[HSEsol] Cu2CrAlO4 (space group C2/m, no. 12): maximum local spin moment = 2.828 Bohr magnetons
[DFT-r2SCAN] CsKPdI3Cl (space group Pm, no. 6): E_f = -1.34 eV per atom
[r2SCAN+D3(BJ)] SbAsSSe2 (space group C2/m, no. 12): atomic volume = 24.3 Å3/atom
[PBE0] Hg3Zn3S5Se (space group P3m1, no. 156), keeping the Cd3Zn3S5Se lattice: calculated bandgap = 2.07 eV
[DFT-r2SCAN] MgRh5 (space group P-62m, no. 189), biaxial ε_∥ = -1%, (0001) plane: frequency of the lowest Γ-point optical mode (negative values denote imaginary frequencies) = 127.2 cm⁻¹
[DFT-r2SCAN] Ca3Al2Te6 (space group R3, no. 146), biaxial ε_∥ = -2%, (0001) plane (remark: doubtful: it relaxed to a cell whose proportions differ from the given one's by over 8%; without LO-TO splitting): highest phonon wavenumber at q = 0 (without LO–TO splitting) = 332 cm⁻¹
[WC] LiTlI2 (space group Cmcm): effective mass of electrons = 0.41 m_0
[DFT-HSE06] SnGe8C3 (space group Pmm2, no. 25): atomic volume = 18.0 Å3/atom
[DFT-r2SCAN] Ni2AuIn (space group P4/mmm, no. 123): D(E) averaged from about 0.2 eV below to about 0.2 eV above E_F = 0.311 states/eV per atom
[DFT-r2SCAN] Cs2Ag2TiS4 (space group C222, no. 21): frequency of the lowest Γ-point optical mode (negative values denote imaginary frequencies) = 23.73 cm⁻¹, one-third of the trace of the high-frequency dielectric tensor = 4.511, n_∞ (orientational average) = 2.124
[DFT-r2SCAN] PbGaAlO4 (space group P4/nbm, no. 125): E_f = -2.04 eV per atom
[DFT-r2SCAN] V5Ni (space group P2/m, no. 10), (001)-plane biaxial strain: +1.5%, cell clamped out of plane: mean nearest-neighbour (NN) spacing = 2.521 Å, minimum first-shell distance around Ni = 2.521 Å, d_max from Ni to its first coordination shell = 3.041 Å
[DFT-HSE06] 1T-VSe2 (space group P-3m1, no. 164): calculated bandgap = 0.00 eV
[DFT-PBEsol] InBPSb (space group R3m, no. 160): bulk modulus B_0 = 77 GPa
[r2SCAN+rVV10] IrCoAl2 (space group Fm-3m, no. 225): E_f = -0.79 eV per atom
[PET-OMat-S (machine-learned potential)] ZrWMo2Si8 (space group P4/mmm, no. 123): bulk modulus B_0 = 180 GPa